## Na$_{2}$Cl$_{3}$ (space group R-3c)
DFT-PBEsol results
formation energy: -1.25 eV/atom

## VHf2NbO8 (space group I-4)
DFT-PBEsol results
formation energy: -2.99 eV/atom

## ZrHfGe$_{2}$O$_{8}$ (space group Pmmm)
DFT-PBE results
formation energy: -2.44 eV/atom

## SnNiAg$_{2}$ (space group Fm-3m)
SevenNet-0 (machine-learned potential) results
formation energy: 0.15 eV/atom

## lanthanum sesquiselenide (space group R-3m)
PET-OMat-S+D3(BJ) (machine-learned potential) results
formation energy: -1.89 eV/atom
experiment: La2Se3 (cubic, I-43d): formation enthalpy -933 kJ/mol (298 K)

## MgCdSSe (space group P3m1)
MACE-MPA-0 (machine-learned potential) results
formation energy: -0.98 eV/atom

## SnTaS$_{2}$Se$_{2}$ (space group P3m1)
PBE+D3(BJ) results
formation energy: -0.54 eV/atom

## GaAlBa (space group P-6m2)
vdW-DF2 results
formation energy: -0.53 eV/atom